Simulation summary

Fm-3m Fe3Al(110) on Pa-3 MgTe2(110); r2SCAN+rVV10 (remark: this method failed a lab check: work of separation); W_sep: 2.02 J m⁻²
germanium/ZnSe0.8125Te0.1875 (substrate: Ge(110)); HSE06+SOC (remark: this method failed a lab check: barrier for electrons); CBO (ZnSe0.8125Te0.1875 − Ge): 0.142 eV
Im-3m Cs(110) on I41/amd GdVO4(110); r2SCAN+rVV10; shortest film–substrate distance: 2.82 Å; potential step due to the interface dipole: -2.51 eV
IrSn2 in contact with aluminum nitride (0001); r2SCAN meta-GGA; γ_int: 2.21 J m⁻²